DFT results

Q: What does LAK on r²SCAN geometries give for an In atom (neighbours O at 2.07, 2.18, 2.19, 2.19, 2.32 and 2.52 Å; nearest metal Zn at 2.98 Å; 4.1 Å from the defect) at an O vacancy (charge +1; the missing O was bonded to 1 Ga and 2 Zn; nearest metals Ga at 1.7 Å, Zn at 2.0 Å, Zn at 2.1 Å, Zn at 3.0 Å and Ga at 3.5 Å) in amorphous 2:1:3 indium-gallium-zinc oxide (remark: not checked against measurements; a learned potential made the glass; the isotropic part lacks core polarization; this form is never the stable one in HSE06)?
A: The isotropic hyperfine interaction with the indium-115 nucleus is 54.0 MHz, the smallest-magnitude eigenvalue of the In-115 hyperfine matrix is 52.9 MHz, the second-strongest principal hyperfine coupling to the indium-115 nucleus is 53.1 MHz and the largest-magnitude principal value of the ¹¹⁵In hyperfine tensor is 56.0 MHz.

Task: estimate the r2SCAN meta-GGA result for wz-AlN with a cation-site Sc concentration of 41.7% ((0001) film, -3% epitaxial strain, one Al₂₈Sc₂₀N₄₈ SQS supercell, single-domain state) (remark: not checked against measurements).
Answer: C11 319 GPa, C12 162 GPa, C13 139 GPa, C33 265 GPa and C44 75 GPa

Task: estimate the r2SCAN meta-GGA result for a Ga atom (bonded to 4 O at 1.84 to 1.87 Å) in amorphous oxide of In and Ga in the atomic ratio 3:1 (pristine, quenched model 3) (remark: such values missed their lab check; a learned potential made the glass).
Answer: gallium-71 quadrupolar coupling C_Q 11.2 MHz and electric-field-gradient (EFG) asymmetry η 0.78

Task: estimate the r²SCAN+rVV10 result for the reaction SiMe3(NHSiMe3) → SiMe3* + NHSiMe3* (SiMe3(NHSiMe3) = hexamethyldisilazane) on bare TiN(100) (1.16 nm² cell) (remark: crowded by its periodic images).
Answer: QTAIM charge of the reacting Ti atom at the transition state 1.96 e and QTAIM charge of the reacting Si atom at the transition state 2.14 e

Task: estimate the r2SCAN meta-GGA result for an O atom (bonded to 1 In and 2 Ga; 2.65 Å from the defect) at an O vacancy holding two H (charge 0; as two H on metals; the missing O was bonded to 2 Ga and 1 Zn; nearest metals Ga at 1.7 Å, Zn at 2.0 Å, Ga at 2.0 Å, Ga at 3.1 Å and In at 3.4 Å) in amorphous In-Ga-Zn oxide (In:Ga:Zn = 1:3:2) (remark: such values missed their lab check; a learned potential made the glass).
Answer: electric quadrupole coupling constant C_Q of the O-17 nucleus 5.35 MHz and electric-field-gradient (EFG) asymmetry η 0.64

Task: estimate the LAK on r²SCAN geometries result for W-doped SnO₂ (P42/mnm, 4.17% of Sn sites substituted, 1.1×10²¹ cm⁻³) (neutral dopants in a periodic supercell, undoped r2SCAN lattice parameters, without SOC) (remark: not checked against measurements; dopant states pin the Fermi level, so the carrier count is an estimate).
Answer: penetration of the Fermi level into the conduction band 0.865 eV

Q: What does HSE06 (partly with r²SCAN force constants) + Boltzmann transport (3- and 4-phonon scattering) give for zinc-blende Ge₀.₅Si₀.₅ (ordered structure model) (remark: not checked against measurements; the real, disordered material conducts heat much less well)?
A: The phonon thermal conductivity of the isotopically pure crystal at 300 K is 205 W m⁻¹ K⁻¹.

Q: What does rev-vdW-DF2 give for SiICH₂CHCH₂ on the Ni/Si-terminated (111) surface of NiSi (remark: the surface itself rearranges)?
A: The d(C_ads–Si_surf), shortest is 1.92 Å, the shortest Si_ads–Si_surf distance is 2.38 Å, the d(Si_ads–Ni_surf), shortest is 2.39 Å, the maximum C–C bond distance in the adsorbate is 1.54 Å, the carbon–silicon bond length in the adsorbate is 1.92 Å and the silicon–iodine bond length in the adsorbate is 2.57 Å.